Task: estimate the Boltzmann equation in PET-OMat, on a structure that the potential relaxed and DFT didn't result for Co3 Cu1 Ga2 Ti2 (P42/mcm) (temperature: 300).
Answer: mean relative phonon linewidth at 300 K (BTE, machine-learning potential) 0.83 %, ratio of coherences' conductivity κC to total lattice thermal conductivity at 300 K (Boltzmann equation, machine-learned force field) 4.15 %, 4-phonon scattering normalised by total scattering for heat-transporting modes at 300 K (phonon Boltzmann equation, MLFF) 7.9 % and Λ50 at 300 K (phonon BTE, MLIP) 20.0 nm